Relaxed structures from a DFT study of a P vacancy near the interface of HfO2 on In-terminated InP(001)

They can include metastable forms and reference structures, such as a clean host or a free molecule. Learned potentials proposed many of the starting structures, and made any amorphous part.

A periodic cell (H2Hf40In48O91P39, charge -4, net moment 1 μB), relaxed in r2SCAN:
220
Lattice="11.8136 0 0 0 11.8136 0 -0.8021 0.7051 27.9106" pbc="T T T"
O 1.329 1.648 0.2
In 9.157 5.563 0.201
In 11.69 8.786 0.265
In 5.268 9.374 0.386
In 8.558 0.056 0.72
In 11.523 3.108 0.808
In 2.706 0.172 1.221
P 7.129 4.557 1.453
P 9.998 7.503 1.601
P 3.965 7.584 1.608
P 1.315 4.853 1.668
P 4.298 1.964 1.856
P 0.976 10.411 1.987
P 6.916 10.442 2.01
P 9.949 1.644 2.11
In 11.498 6.117 3.196
In 5.885 6.529 3.234
In 8.393 3.257 3.308
In 2.696 3.439 3.288
In 2.625 8.968 3.327
In 5.542 0.229 3.402
In 8.184 8.486 3.497
In 11.413 0.142 3.557
P 1.21 1.778 4.692
P 9.911 4.757 4.724
P 4.261 4.863 4.668
P 9.836 10.365 4.698
P 7.026 1.722 4.836
P 1.097 7.562 4.793
P 4.072 10.497 4.808
In 8.277 6.558 5.922
In 5.795 8.649 5.91
In 11.414 3.201 6.122
In 2.605 0.239 6.196
In 5.554 3.299 6.215
In 2.671 6.132 6.216
In 11.414 9.089 6.225
In 8.513 11.93 6.212
P 1.111 4.648 7.633
P 7.085 4.772 7.639
P 6.987 10.433 7.61
P 4.088 1.747 7.663
P 9.994 1.664 7.657
P 4.084 7.642 7.711
P 9.976 7.575 7.682
P 1.107 10.584 7.694
In 5.593 12.001 9.008
In 2.576 3.199 9.111
In 8.483 3.182 9.053
In 5.526 6.117 9.142
In 11.464 6.131 9.115
In 2.569 9.069 9.142
In 8.525 9.068 9.119
In 11.444 12.021 9.19
P 4.1 10.594 10.546
P 7.045 1.636 10.561
P 1.123 1.745 10.645
P 9.998 4.613 10.573
P 7.058 7.573 10.639
P 3.983 4.684 10.675
P 1.089 7.599 10.674
P 10.036 10.45 10.7
In 5.494 3.096 11.939
In 5.562 9.111 11.994
In 8.495 11.932 12.034
In 2.653 12.066 12.005
In -0.3 3.284 12.113
In 8.54 6.047 12.071
In 2.485 6.151 12.215
In 11.434 8.932 12.287
P 9.976 1.692 13.425
P 6.963 4.527 13.425
P 4.088 7.732 13.544
P 1.297 10.554 13.513
P 4.132 1.662 13.608
P 7.012 10.501 13.586
P 9.957 7.338 13.741
P 0.919 4.789 13.801
In 11.347 11.885 14.692
In 8.281 2.903 14.824
In 2.802 3.449 14.753
In 5.606 6.146 14.771
In 8.388 8.894 14.99
In 2.955 9.402 15.086
In 5.747 12.118 15.073
O 10.166 10.209 15.186
O 3.987 5.073 15.606
In 11.028 5.996 15.756
O 7.22 1.488 15.943
O 9.482 4.295 15.871
O 7.081 7.166 15.89
O 4.465 10.621 16.056
H 2.126 8.914 16.517
O -0.387 7.939 16.727
O 2.522 3.084 16.82
O -0.181 11.822 16.763
Hf 10.717 9.857 17.049
O 0.989 5.654 17.143
O 8.624 9.037 17.161
Hf 3.164 5.115 17.45
O 5.075 1.155 17.617
O 7.014 3.612 17.701
Hf 8.948 4.073 17.773
O 6.833 11.232 17.795
O 9.124 2.031 17.917
O 10.278 5.741 17.885
O 3.026 7.121 17.851
Hf 7.207 7.393 17.866
O -0.034 2.815 17.959
Hf 4.85 10.862 17.983
Hf 7.118 1.511 18.157
Hf 1.001 7.554 18.213
Hf 3.405 2.016 18.253
O 5.846 8.798 18.284
O 0.602 9.549 18.342
O 9.765 11.12 18.328
Hf 10.943 1.069 18.389
O 4.422 3.844 18.357
O 5.483 6.299 18.352
O 2.94 11.784 18.431
Hf 0.098 4.552 18.796
O 7.866 5.596 18.925
Hf 8.117 10.166 19.042
O 2.072 4.832 19.218
Hf 4.27 7.658 19.432
O 8.527 7.968 19.4
Hf 6.01 4.558 19.451
O 3.995 9.767 19.541
O 9.95 4.15 19.589
O 0.473 11.895 19.619
Hf 1.884 10.427 19.688
O 6.313 2.576 19.846
O -0.193 6.831 19.846
O 2.157 8.173 19.945
O 7.736 12.26 19.905
Hf 9.543 6.314 20.003
O 3.107 2.465 20.165
O 10.412 1.475 20.508
O 4.178 5.632 20.493
O 6.811 9.801 20.631
O 9.506 10.12 20.617
O 5.014 12.093 20.655
O 0.33 4.054 20.779
Hf 2.337 4.292 21.188
O 0.558 9.882 21.329
Hf 10.974 11.457 21.268
Hf 6.774 1.395 21.42
O 4.865 8 21.389
Hf 10.256 3.274 21.466
O 6.515 4.983 21.469
Hf 4.99 10.212 21.46
O 2.854 11.071 21.505
O 9.325 5.215 21.714
Hf 1.021 7.777 21.728
Hf 3.399 1.245 21.781
O 8.257 2.728 22.026
Hf 8.216 9.892 22.143
O 1.991 2.659 22.313
Hf 5.032 6.119 22.341
O 1.843 5.965 22.362
O 5.033 2.078 22.529
O 8.211 7.974 22.506
O 6.709 11.387 22.601
O 0.455 12.241 22.615
O 9.689 11.199 22.844
O -0.462 7.709 22.91
O 3.946 4.505 23.029
O 2.308 8.745 22.977
O -0.58 3.329 23.2
Hf 7.89 4.604 23.175
Hf 1.649 10.669 23.288
O 4.641 10.165 23.443
O 2.74 0.732 23.757
O 6.541 6.043 23.837
Hf 0.783 2.047 23.934
O 4.047 6.783 24.116
O 6.601 3.253 24.34
O 9.118 5.939 24.3
O 8.033 9.842 24.28
O -0.039 10.005 24.303
Hf 4.641 2.994 24.441
Hf 2.246 5.655 24.446
O 9.008 3.442 24.548
Hf 8.058 7.734 24.501
Hf 6.245 10.892 24.644
O 2.245 3.563 24.679
O 10.885 0.875 24.756
O 0.195 5.883 24.781
O 6.006 8.437 24.781
Hf 3.755 8.774 24.845
Hf 9.89 10.792 24.832
O 5.218 0.884 24.922
Hf -0.102 8.019 24.906
O 2.477 10.353 25.14
Hf 10.447 4.655 25.222
O 7.988 12.069 25.167
O 1.975 7.592 25.273
O 9.805 8.571 25.351
Hf 7.893 2.146 25.643
Hf 5.522 6.52 25.73
O -0.012 3.202 25.787
Hf 3.412 12.078 25.817
O 1.456 1.201 25.924
O 4.956 4.592 25.892
O 4.853 10.426 26.149
O 3.747 2.37 26.388
O 7.391 6.828 26.358
O 4.195 7.707 26.626
Hf -0.597 1.187 26.666
Hf 1.885 3.25 26.689
O 2.217 5.223 26.651
O 10.629 11.066 26.775
O 9.485 2.096 26.911
O 0.18 8.194 27.008
O 9.856 5.033 27.12
O 6.726 2.177 27.272
In 1.951 7.149 27.571
H 8.434 11.262 27.719
O 3.128 11.662 27.776
In 5.19 3.482 27.851

A periodic cell (H2Hf40In48O91P39, charge -3), relaxed in r2SCAN:
220
Lattice="11.8136 0 0 0 11.8136 0 -0.8021 0.7051 27.9106" pbc="T T T"
H 9.412 10.531 0.002
O 1.322 1.657 0.204
In 9.179 5.62 0.205
In 11.657 8.804 0.292
In 5.231 9.361 0.335
In 8.692 0.166 0.645
In 11.545 3.143 0.817
In 2.708 0.184 1.203
P 7.198 4.484 1.42
P 1.284 4.907 1.71
P 4.093 7.529 1.659
P 9.919 7.577 1.67
P 4.266 2.008 1.848
P 6.852 10.673 1.778
P 1.041 10.376 2.011
P 10.017 1.675 2.157
In 11.448 6.168 3.226
In 6.145 6.316 3.163
In 8.426 3.251 3.337
In 2.674 3.461 3.299
In 2.701 8.921 3.332
In 5.527 0.276 3.369
In 7.896 8.867 3.364
In 11.46 0.105 3.55
P 4.307 4.852 4.647
P 1.237 1.749 4.715
P 9.82 10.362 4.673
P 7.034 1.715 4.833
P 9.852 4.819 4.775
P 1.125 7.56 4.796
P 4.197 10.425 4.81
In 6.132 8.832 6.007
In 11.446 3.243 6.122
In 7.984 6.317 6.074
In 8.57 0.16 6.2
In 5.514 3.238 6.21
In 2.743 6.153 6.197
In 11.37 9.029 6.203
In 2.639 11.966 6.19
P 1.163 4.679 7.617
P 9.885 7.498 7.612
P 4.231 7.679 7.622
P 4.066 1.697 7.666
P 10.059 1.672 7.654
P 1.099 10.517 7.663
P 7.117 10.535 7.72
P 7 4.59 7.783
In 8.54 3.102 9.125
In 2.578 3.19 9.107
In 11.453 6.132 9.071
In 2.632 9.037 9.083
In 5.587 12.02 9.058
In 5.517 6.117 9.176
In 8.59 9.03 9.158
In 11.49 11.993 9.18
P 4.106 10.568 10.544
P 7.063 1.605 10.613
P 1.14 1.73 10.639
P 10.027 4.61 10.573
P 1.115 7.587 10.619
P 7.077 7.56 10.649
P 3.98 4.671 10.682
P 10.083 10.438 10.711
In 5.514 3.104 11.956
In 5.575 9.098 12.002
In 2.669 12.055 12.005
In -0.278 3.272 12.113
In 8.562 6.034 12.081
In 8.524 11.895 12.063
In 2.479 6.143 12.205
In -0.325 8.921 12.278
P 9.994 1.685 13.427
P 6.982 4.53 13.437
P 4.086 7.723 13.538
P 1.317 10.549 13.516
P 4.146 1.657 13.603
P 7.022 10.483 13.595
P 9.989 7.336 13.731
P 0.933 4.78 13.795
In 11.364 11.879 14.695
In 8.304 2.901 14.83
In 2.819 3.447 14.753
In 5.612 6.148 14.775
In 8.409 8.882 14.991
In 2.97 9.397 15.091
In 5.762 12.117 15.075
O 10.178 10.205 15.183
O 3.994 5.076 15.606
In 11.035 6.002 15.763
O 7.229 1.492 15.939
O 9.497 4.305 15.873
O 7.09 7.172 15.886
O 4.476 10.628 16.049
H 2.14 8.938 16.529
O -0.379 7.943 16.727
O 2.523 3.089 16.816
O -0.176 11.824 16.764
O 0.983 5.655 17.139
Hf 10.721 9.861 17.052
O 8.63 9.04 17.159
Hf 3.159 5.121 17.447
O 5.076 1.163 17.615
O 7.013 3.622 17.696
Hf 8.946 4.084 17.773
O 6.833 11.241 17.793
O 9.125 2.042 17.913
O 10.279 5.753 17.892
O 3.02 7.127 17.851
Hf 7.206 7.403 17.866
O -0.025 2.817 17.963
Hf 4.851 10.869 17.979
Hf 7.119 1.52 18.155
Hf 0.998 7.555 18.225
Hf 3.404 2.022 18.251
O 5.844 8.809 18.28
O 0.6 9.549 18.348
O 9.764 11.128 18.324
Hf 10.943 1.075 18.389
O 4.417 3.854 18.359
O 5.482 6.31 18.353
O 2.94 11.79 18.429
Hf 0.095 4.554 18.797
O 7.864 5.606 18.923
Hf 8.117 10.176 19.04
O 2.067 4.854 19.219
Hf 6.007 4.569 19.45
Hf 4.266 7.666 19.431
O 8.521 7.978 19.401
O 3.994 9.775 19.539
O 9.947 4.156 19.59
O 0.47 11.899 19.62
Hf 1.882 10.434 19.688
O 6.316 2.589 19.845
O -0.199 6.845 19.861
O 7.736 12.271 19.903
Hf 9.54 6.325 20.002
O 2.156 8.179 19.952
O 3.098 2.475 20.162
O 10.41 1.485 20.508
O 4.175 5.638 20.498
O 6.811 9.814 20.633
O 9.506 10.131 20.617
O 5.015 12.103 20.655
O 0.33 4.06 20.78
Hf 2.336 4.306 21.188
O 0.555 9.892 21.338
Hf 10.97 11.469 21.268
Hf 6.775 1.405 21.418
O 4.866 8.009 21.387
Hf 10.255 3.283 21.466
O 6.517 5 21.47
Hf 4.988 10.22 21.453
O 2.85 11.082 21.501
O 9.326 5.227 21.715
Hf 1.011 7.787 21.738
Hf 3.397 1.256 21.774
O 8.258 2.739 22.033
Hf 8.218 9.901 22.141
O 1.995 2.674 22.318
Hf 5.032 6.132 22.341
O 1.837 5.973 22.373
O 5.03 2.09 22.524
O 8.218 7.983 22.509
O 6.717 11.404 22.608
O 0.45 12.258 22.619
O 9.689 11.208 22.849
O -0.454 7.723 22.944
O 3.948 4.517 23.034
O 2.308 8.753 22.983
O -0.582 3.349 23.203
Hf 7.892 4.625 23.168
Hf 1.642 10.681 23.28
O 4.64 10.175 23.434
O 2.742 0.744 23.753
O 6.542 6.061 23.842
Hf 0.776 2.065 23.927
O 4.044 6.798 24.12
O 6.596 3.27 24.319
O 9.117 5.958 24.303
O 8.041 9.849 24.277
O -0.043 10.02 24.309
Hf 4.638 3.01 24.425
Hf 2.239 5.677 24.451
Hf 8.061 7.75 24.504
O 9.01 3.464 24.556
Hf 6.246 10.895 24.639
O 2.228 3.591 24.684
O 10.861 0.897 24.755
O 0.193 5.905 24.804
O 6.009 8.458 24.785
Hf 3.75 8.792 24.833
Hf 9.89 10.803 24.836
O 5.224 0.898 24.923
Hf -0.096 8.044 24.936
O 2.467 10.366 25.13
Hf 10.442 4.686 25.232
O 7.981 12.052 25.217
O 1.975 7.611 25.295
O 9.806 8.582 25.386
Hf 7.881 2.155 25.602
Hf 5.521 6.538 25.727
O -0.033 3.223 25.803
Hf 3.403 12.091 25.795
O 1.445 1.224 25.909
O 4.954 4.608 25.894
O 4.832 10.433 26.127
O 3.738 2.382 26.385
O 7.388 6.847 26.37
O 4.194 7.729 26.63
Hf -0.602 1.201 26.658
Hf 1.874 3.269 26.686
O 2.212 5.239 26.68
O 10.665 11.074 26.777
O 9.453 2.073 26.928
O 9.858 5.064 27.139
O 0.196 8.217 27.062
O 6.75 2.237 27.239
In 1.985 7.174 27.595
O 3.08 11.646 27.747
In 5.167 3.47 27.82

A periodic cell (H2Hf40In48O91P39, charge -2, net moment 1 μB), relaxed in r2SCAN:
220
Lattice="11.8136 0 0 0 11.8136 0 -0.8021 0.7051 27.9106" pbc="T T T"
In 9.13 5.487 0.139
O 1.298 1.636 0.219
In -0.006 8.801 0.293
In 5.221 9.287 0.268
In 8.764 0.476 0.7
In 11.667 3.24 0.838
In 2.747 0.185 1.186
H 9.928 10.625 1.282
P 7.139 4.583 1.445
P 10.131 7.406 1.567
P 4.067 7.536 1.624
P 6.953 10.686 1.589
P 1.417 4.95 1.74
P 4.314 1.992 1.827
P 1.084 10.401 2.018
P 10.111 1.878 2.246
In 8.994 9.486 2.531
In 5.629 0.268 3.311
In 2.794 3.481 3.311
In 11.571 6.112 3.311
In 6.147 6.613 3.281
In 2.766 8.958 3.322
In 8.411 3.401 3.362
In 11.558 0.212 3.522
P 1.312 1.804 4.732
P 4.364 4.904 4.68
P 9.957 10.458 4.724
P 7.068 1.754 4.791
P 9.931 4.841 4.82
P 1.21 7.588 4.803
P 4.243 10.494 4.76
In 5.953 8.702 5.996
In 11.472 3.23 6.144
In 8.188 6.495 6.072
In 2.724 0.209 6.178
In 8.515 0.186 6.211
In 5.567 3.281 6.223
In 2.756 6.124 6.237
In 11.491 9.031 6.237
P 10.059 1.659 7.643
P 1.171 4.667 7.642
P 7.076 10.476 7.645
P 4.133 1.732 7.678
P 7.089 4.694 7.709
P 9.998 7.573 7.676
P 4.178 7.652 7.7
P 1.169 10.577 7.654
In 5.637 12.011 9.043
In 8.55 3.148 9.088
In 2.614 3.194 9.12
In 11.505 6.141 9.119
In 2.628 9.063 9.128
In 5.56 6.111 9.182
In 8.594 9.077 9.153
In 11.508 12.007 9.179
P 4.135 10.588 10.544
P 7.094 1.628 10.586
P 1.157 1.739 10.636
P 10.04 4.617 10.57
P 7.103 7.578 10.641
P 4.012 4.679 10.684
P 1.134 7.608 10.662
P 10.097 10.459 10.709
In 5.532 3.098 11.95
In 5.588 9.1 12
In 2.679 12.058 12.004
In -0.266 3.278 12.112
In 8.567 6.037 12.077
In 8.544 11.926 12.056
In 2.51 6.151 12.217
In -0.334 8.929 12.296
P 10.007 1.701 13.438
P 6.987 4.532 13.434
P 4.106 7.729 13.546
P 1.317 10.557 13.514
P 4.157 1.659 13.594
P 7.037 10.496 13.579
P 9.982 7.336 13.735
P 0.944 4.789 13.786
In 2.821 3.441 14.738
In 11.365 11.881 14.702
In 8.302 2.904 14.831
In 5.608 6.135 14.782
In 8.399 8.883 14.986
In 2.958 9.393 15.087
In 5.761 12.108 15.062
O 10.175 10.203 15.177
O 3.981 5.074 15.612
In 11.01 5.997 15.765
O 7.213 1.497 15.937
O 9.488 4.311 15.888
O 7.087 7.162 15.888
O 4.462 10.634 16.035
H 2.134 8.938 16.53
O -0.406 7.935 16.729
O 2.495 3.077 16.8
O -0.193 11.823 16.773
Hf 10.698 9.859 17.049
O 0.94 5.639 17.145
O 8.608 9.043 17.154
Hf 3.111 5.102 17.436
O 5.045 1.16 17.62
O 6.98 3.623 17.695
Hf 8.912 4.088 17.782
O 2.982 7.108 17.849
O 6.805 11.239 17.779
O 9.101 2.047 17.918
O 10.244 5.758 17.922
Hf 7.18 7.397 17.866
O -0.037 2.808 17.983
Hf 4.823 10.865 17.966
Hf 7.093 1.518 18.143
Hf 3.368 2.012 18.243
Hf 0.962 7.545 18.227
O 5.814 8.805 18.265
O 0.569 9.54 18.349
O 9.733 11.13 18.314
Hf 10.916 1.07 18.391
O 4.377 3.846 18.356
O 5.459 6.307 18.355
O 2.908 11.78 18.426
Hf 0.055 4.548 18.81
O 7.83 5.599 18.941
Hf 8.09 10.176 19.02
O 2.027 4.84 19.226
Hf 5.969 4.555 19.442
Hf 4.237 7.658 19.415
O 8.496 7.976 19.395
O 3.967 9.767 19.533
O 9.911 4.137 19.599
O 0.438 11.891 19.631
Hf 1.852 10.426 19.683
O 6.29 2.577 19.842
O -0.227 6.844 19.88
O 2.128 8.175 19.948
O 7.705 12.259 19.894
Hf 9.499 6.323 20.018
O 3.062 2.466 20.16
O 10.378 1.473 20.52
O 4.142 5.62 20.491
O 6.785 9.803 20.62
O 9.486 10.127 20.601
O 4.982 12.09 20.654
O 0.285 4.054 20.802
Hf 2.294 4.283 21.186
O 0.522 9.879 21.345
Hf 10.938 11.455 21.271
Hf 6.737 1.379 21.402
O 4.845 7.99 21.375
Hf 4.959 10.205 21.434
Hf 10.221 3.271 21.469
O 6.474 4.96 21.475
O 2.811 11.071 21.501
O 9.275 5.19 21.72
Hf 0.972 7.771 21.716
Hf 3.348 1.239 21.764
O 8.224 2.703 22.058
Hf 8.2 9.869 22.115
O 1.931 2.646 22.316
Hf 4.996 6.115 22.317
O 1.803 5.965 22.363
O 4.979 2.067 22.519
O 8.222 7.94 22.463
O 6.7 11.378 22.606
O 0.412 12.237 22.643
O -0.493 7.696 22.925
O 9.659 11.182 22.855
O 3.878 4.503 23.034
O 2.276 8.742 22.975
Hf 7.84 4.571 23.166
O -0.661 3.341 23.259
Hf 1.61 10.661 23.283
O 4.592 10.168 23.413
O 2.729 0.747 23.766
O 6.518 6.05 23.82
Hf 0.726 2.03 23.945
O 4.025 6.785 24.09
O 8.029 9.792 24.239
O 6.513 3.257 24.287
O 9.084 5.889 24.287
O -0.07 9.987 24.326
Hf 4.559 2.984 24.397
Hf 2.219 5.644 24.424
Hf 8.051 7.698 24.456
O 8.914 3.387 24.646
Hf 6.233 10.819 24.619
O 2.15 3.556 24.677
O 10.818 0.85 24.792
O 0.168 5.855 24.785
O 5.99 8.457 24.753
Hf 3.707 8.776 24.786
Hf 9.857 10.742 24.838
Hf -0.122 7.992 24.91
O 5.263 0.889 24.951
O 2.44 10.351 25.13
Hf 10.419 4.613 25.177
O 1.956 7.566 25.254
O 7.926 11.933 25.303
O 9.781 8.521 25.359
Hf 7.709 2.067 25.554
Hf 5.494 6.536 25.688
O -0.108 3.151 25.841
Hf 3.405 12.074 25.787
O 1.405 1.172 25.931
O 4.883 4.62 25.854
O 4.804 10.402 26.095
O 7.363 6.827 26.337
O 3.699 2.368 26.355
O 4.168 7.728 26.601
Hf -0.662 1.151 26.69
Hf 1.835 3.231 26.678
O 2.179 5.198 26.679
O 10.532 11.031 26.822
O 9.29 1.843 26.985
O 0.218 8.191 27.018
O 9.88 5.008 27.127
O 6.7 2.34 27.236
In 2.013 7.162 27.547
O 3.131 11.646 27.748
In 5.119 3.576 27.8

A periodic cell (H2Hf40In48O91P39, charge -1), relaxed in r2SCAN:
220
Lattice="11.8136 0 0 0 11.8136 0 -0.8021 0.7051 27.9106" pbc="T T T"
In 9.181 5.549 0.141
O 1.332 1.631 0.212
In 11.706 8.831 0.266
In 5.227 9.355 0.28
H 9.629 10.517 0.292
In 8.771 0.187 0.663
In 11.573 3.134 0.796
In 2.708 0.173 1.19
P 7.194 4.485 1.434
P 10.044 7.459 1.594
P 4.001 7.585 1.599
P 1.321 4.874 1.724
P 6.912 10.569 1.762
P 4.327 1.918 1.891
P 1.057 10.364 2.03
P 10.019 1.741 2.196
In 5.993 6.403 2.851
In 8.095 8.609 2.962
In 2.738 3.428 3.273
In 11.493 6.095 3.261
In 5.589 0.176 3.387
In 8.408 3.28 3.382
In 2.7 8.924 3.378
In 11.42 11.893 3.506
P 4.387 4.914 4.598
P 9.764 10.258 4.62
P 1.239 1.722 4.712
P 7.046 1.684 4.828
P 9.809 4.871 4.819
P 1.129 7.541 4.804
P 4.261 10.348 4.858
In 11.424 3.221 6.129
In 5.566 3.267 6.18
In 2.744 6.123 6.179
In 11.397 9.047 6.185
In 8.55 11.907 6.174
In 2.685 11.968 6.196
In 8.172 6.487 6.263
In 5.954 8.704 6.262
P 10.035 1.629 7.62
P 4.103 1.733 7.636
P 1.17 4.649 7.595
P 1.111 10.54 7.644
P 7.032 4.665 7.733
P 4.128 7.591 7.738
P 9.993 7.589 7.722
P 7.104 10.498 7.724
In 8.55 3.119 9.086
In 2.59 3.177 9.107
In 11.511 6.103 9.112
In 2.584 9.068 9.138
In 5.593 12.034 9.051
In 5.527 6.079 9.242
In 8.592 9.068 9.232
In 11.491 12.002 9.18
P 4.112 10.583 10.535
P 7.074 1.628 10.58
P 1.144 1.729 10.628
P 10.032 4.6 10.559
P 3.974 4.647 10.698
P 1.113 7.591 10.654
P 7.08 7.56 10.663
P 10.1 10.469 10.736
In 5.519 3.089 11.969
In 5.572 9.107 12.011
In 2.667 12.057 12.011
In -0.271 3.27 12.113
In 8.57 6.025 12.088
In 8.529 11.93 12.07
In 2.493 6.147 12.23
In -0.336 8.926 12.315
P 9.997 1.706 13.435
P 6.983 4.53 13.434
P 4.092 7.729 13.543
P 1.315 10.554 13.518
P 4.145 1.651 13.601
P 7.023 10.502 13.582
P 9.979 7.336 13.735
P 0.933 4.783 13.786
In 2.817 3.445 14.744
In 11.357 11.884 14.697
In 8.303 2.912 14.843
In 5.611 6.145 14.781
In 8.397 8.892 14.99
In 2.962 9.398 15.096
In 5.758 12.119 15.082
O 10.174 10.204 15.171
O 3.985 5.079 15.596
In 11.015 6.008 15.775
O 7.225 1.498 15.935
O 9.489 4.323 15.883
O 7.084 7.179 15.881
O 4.471 10.628 16.038
H 2.129 8.943 16.53
O -0.396 7.946 16.724
O 2.507 3.088 16.802
O -0.19 11.83 16.762
Hf 10.709 9.867 17.047
O 0.958 5.655 17.135
O 8.617 9.048 17.153
Hf 3.135 5.119 17.434
O 5.062 1.165 17.601
O 6.997 3.628 17.693
Hf 8.928 4.093 17.783
O 3.001 7.123 17.845
O 6.82 11.246 17.786
O 9.11 2.051 17.913
O 10.259 5.766 17.912
Hf 7.191 7.405 17.865
O -0.043 2.826 17.961
Hf 4.838 10.868 17.97
Hf 7.106 1.525 18.15
Hf 3.391 2.023 18.239
Hf 0.98 7.557 18.222
O 4.398 3.858 18.348
O 5.828 8.812 18.271
O 0.584 9.551 18.343
O 9.751 11.134 18.32
Hf 10.928 1.082 18.384
O 5.469 6.313 18.352
O 2.928 11.79 18.423
Hf 0.073 4.559 18.8
O 7.845 5.609 18.935
Hf 8.105 10.181 19.028
O 2.047 4.854 19.211
Hf 5.987 4.567 19.444
Hf 4.251 7.669 19.42
O 8.504 7.985 19.397
O 3.982 9.778 19.536
O 9.928 4.157 19.6
O 0.453 11.904 19.618
Hf 1.868 10.44 19.677
O 6.3 2.588 19.842
O -0.212 6.855 19.873
O 2.143 8.185 19.945
O 7.725 12.272 19.898
Hf 9.518 6.334 20.011
O 3.086 2.478 20.155
O 10.395 1.493 20.512
O 4.158 5.625 20.498
O 6.796 9.819 20.627
O 9.496 10.131 20.61
O 5.003 12.106 20.659
O 0.313 4.06 20.785
Hf 2.32 4.299 21.169
O 0.541 9.893 21.339
Hf 10.952 11.472 21.258
Hf 6.765 1.401 21.408
O 4.854 8.003 21.379
Hf 4.971 10.218 21.439
Hf 10.241 3.29 21.468
O 6.497 4.989 21.477
O 2.832 11.087 21.494
O 9.303 5.22 21.725
Hf 0.988 7.789 21.714
Hf 3.384 1.257 21.762
O 8.242 2.736 22.044
Hf 8.206 9.895 22.126
O 1.972 2.672 22.312
Hf 5.018 6.13 22.327
O 1.826 5.977 22.358
O 5.013 2.095 22.526
O 8.209 7.972 22.496
O 6.712 11.404 22.612
O 0.43 12.259 22.62
O 9.669 11.213 22.843
O -0.475 7.712 22.93
O 2.295 8.75 22.975
O 3.923 4.522 23.054
O -0.61 3.383 23.239
Hf 7.866 4.606 23.167
Hf 1.626 10.678 23.264
O 4.618 10.179 23.423
O 2.734 0.748 23.748
O 6.524 6.059 23.844
Hf 0.758 2.06 23.914
O 4.035 6.797 24.115
O 6.567 3.263 24.339
O 9.095 5.938 24.306
O 8.037 9.84 24.263
O -0.061 10.01 24.294
Hf 4.617 2.999 24.413
Hf 2.228 5.667 24.405
Hf 8.048 7.74 24.484
O 8.97 3.43 24.585
Hf 6.241 10.875 24.624
O 10.826 0.904 24.748
O 2.197 3.586 24.677
O 0.188 5.892 24.789
O 5.996 8.469 24.779
Hf 3.732 8.794 24.798
Hf 9.88 10.792 24.817
O 5.221 0.899 24.933
Hf -0.117 8.031 24.908
O 2.448 10.361 25.121
Hf 10.441 4.654 25.173
O 1.962 7.598 25.272
O 7.956 12.016 25.281
O 9.794 8.564 25.38
Hf 7.833 2.132 25.621
Hf 5.5 6.535 25.711
O -0.062 3.208 25.831
Hf 3.39 12.087 25.771
O 1.427 1.216 25.892
O 4.956 4.605 25.934
O 4.813 10.43 26.109
O 3.718 2.38 26.392
O 7.361 6.85 26.367
Hf -0.616 1.192 26.642
O 4.171 7.736 26.629
Hf 1.854 3.266 26.668
O 2.209 5.225 26.686
O 10.682 11.061 26.754
O 9.411 2.011 26.969
O 9.86 5.016 27.124
O 0.201 8.207 27.055
O 6.742 2.228 27.304
In 2.003 7.174 27.509
O 3.082 11.645 27.739
In 5.133 3.457 27.818
